DFT results

## Ba$_{2}$Au$_{7}$Ga$_{2}$ in C2/m, no. 12
r2SCAN results
energy of formation: -0.51 eV/atom

## La$_{3}$Pd$_{2}$Ag$_{3}$ in Cmcm, no. 63
r2SCAN results
energy of formation: -0.53 eV/atom

## C18H18Br2N2O2 in P-1
r2SCAN+rVV10 results
energy of formation: -0.15 eV/atom

## AlAsTe in Pca2$_{1}$, no. 29
r2SCAN results
energy of formation: -0.35 eV/atom

## SrPtBi2 in Cmcm
r2SCAN+rVV10 results
energy of formation: -0.62 eV/atom

## Ho$_{4}$Ir$_{7}$Ge$_{6}$ in Im-3m, no. 229
r2SCAN results
energy of formation: -0.97 eV/atom

## NbCoRu in P63/mmc
r2SCAN results
energy of formation: -0.17 eV/atom

## Ba$_{2}$Mg$_{3}$Ga in R-3m, no. 166
r2SCAN results
energy of formation: -0.17 eV/atom

## MnPd$_{3}$Pt$_{3}$ in R-3, no. 148
r2SCAN results
energy of formation: -0.26 eV/atom

## YbBe$_{2}$AsP in P3m1, no. 156
r2SCAN results
energy of formation: -0.82 eV/atom

## RbBiMgTe$_{3}$ in P2$_{1}$/m, no. 11
r2SCAN+rVV10 results
energy of formation: -0.82 eV/atom

## HfNb6Sn6 in P6/mmm
r2SCAN results
energy of formation: -0.24 eV/atom

## YMgPtCu in F-43m, no. 216
r2SCAN results
energy of formation: -0.65 eV/atom

## LaPdGeSi in Cmcm
r2SCAN results
energy of formation: -0.92 eV/atom

## Ta$_{2}$RuPt in I4/mmm, no. 139
r2SCAN results
energy of formation: -0.52 eV/atom

## Rb2NaOBr in P4/mmm
r2SCAN+rVV10 results
energy of formation: -1.50 eV/atom